With r2SCAN, we obtain for GdVO4 (gadolinium orthovanadate) (P4/nbm, no. 125) (uniaxially strained by -3% along [110]) a lowest optical phonon at the zone centre (negative if imaginary) of 105.8 cm⁻¹.

Calculations on AlGa2B2P5 (R3m, no. 160) with r2SCAN yield a lowest optical phonon at the zone centre (negative if imaginary) of 68.88 cm⁻¹.

Calculations on CuRbSe (P-6m2, no. 187) with PBEsol yield a lowest optical phonon at the zone centre (negative if imaginary) of 76.06 cm⁻¹.

With PBEsol, we obtain for AlGaZnS2O2 (C2, no. 5) ((001) in-plane biaxial strain of -1%) a lowest optical phonon at the zone centre (negative if imaginary) of 104.5 cm⁻¹.

Calculations on Ag2PSe4 (I-42m, no. 121) with PBEsol (remark: doubtful: it relaxed to a cell whose proportions differ from the given one's by over 8%) yield a lowest optical phonon at the zone centre (negative if imaginary) of 30.82 cm⁻¹.

Calculations on AgBi3O6 (P2/m) (on the lattice of CuBi3O6) with MACE-MPA-0 (machine-learned potential) yield a lowest optical phonon at the zone centre (negative if imaginary) of 57.24 cm⁻¹.

Calculations on NbAl3O7 (Cmcm, no. 63) with r2SCAN+D3(BJ)-ATM yield a lowest optical phonon at the zone centre (negative if imaginary) of -162.2 cm⁻¹, a mean electronic relative permittivity of 3.757 and a long-wavelength refractive index (mean over directions) of 1.938.

With PBEsol, we obtain for LiLa2CuO2Se2 (P-4m2) a lowest optical phonon at the zone centre (negative if imaginary) of 69.30 cm⁻¹, a mean electronic relative permittivity of 7.084, a long-wavelength refractive index (mean over directions) of 2.662 and a birefringence (extraordinary less ordinary index) of -0.146.

Calculations on MnCaAs (P4/nmm, no. 129) with rVV10 yield a lowest optical phonon at the zone centre (negative if imaginary) of 116.2 cm⁻¹.

Calculations on AlZn2Y3 (P4/mmm, no. 123) with HSE06 yield a lowest optical phonon at the zone centre (negative if imaginary) of 91.26 cm⁻¹.

Calculations on Ba4N2HI (R-3m, no. 166) with r2SCAN yield a lowest optical phonon at the zone centre (negative if imaginary) of 24.59 cm⁻¹, a mean electronic relative permittivity of 5.684 and a long-wavelength refractive index (mean over directions) of 2.384.

Calculations on Pb2CdSnTe4 (P4mm) (-0.8% biaxial strain in the (110) plane) with r2SCAN yield a lowest optical phonon at the zone centre (negative if imaginary) of -43.98 cm⁻¹.

Calculations on AlCuSr2 (R3m, no. 160) with PET-OMat-S (machine-learned potential) yield a lowest optical phonon at the zone centre (negative if imaginary) of 68.52 cm⁻¹.

Calculations on Ti3SeO5 (P31m, no. 157) with HSE06+D3 (remark: doubtful: two programs disagree under rVV10) yield a lowest optical phonon at the zone centre (negative if imaginary) of 70.33 cm⁻¹.

Calculations on Ga2Ag2LaSr (P-3m1, no. 164) (uniaxially strained by +1.2% along [11-20]) with PBEsol yield a lowest optical phonon at the zone centre (negative if imaginary) of 68.18 cm⁻¹.

With r2SCAN+D3(BJ), we obtain for ZrSe3 (zirconium triselenide) (P21/m, no. 11) (uniaxially strained by -2% along [010]) a lowest optical phonon at the zone centre (negative if imaginary) of 49.79 cm⁻¹.